(120) Ag₅In₂ surface (Cccm); DFT-r2SCAN; surface energy γ: 0.8 J/m^2
(100) TbCuW₂O₈ surface (P1̄); DFT-r2SCAN; surface energy γ: 0.5 J/m^2